compound & symmetry & system & theory & remark & result \\
\hline
YScN2 & P4/mmm & - & RPBE & - & ΔEf -1.6 eV per atom \\
Mo2SSe3 & P-3m1 & +1.6% biaxial strain in (0001), no Poisson relaxation & PBE+D3(BJ) & - & energy relative to the unstrained structure 6.706 meV/atom; avg. in-plane stress (+ = tension) 3.594 GPa \\
Zn8S2Se3Te3 & Pm & under biaxial strain of -4.5% in the (001) plane & GGA-PBE & doubtful: the gap is so narrow that the bands may be inverted & conduction-band effective mass 0.09 m0 \\
IrMg3 & P63/mmc & under biaxial strain of +3% in the (0001) plane & GGA-PBE & - & density of states within about 0.2 eV of the Fermi energy 0.351 states/eV per atom \\